Calculated properties

Calculations on Mg0.8Ti0.2O0.87N0.22 on top of GaN with dielectric-dependent PBE0 (remark: a learned potential made the glass) yield a calculated forbidden gap width of the dielectric of 4.945 eV.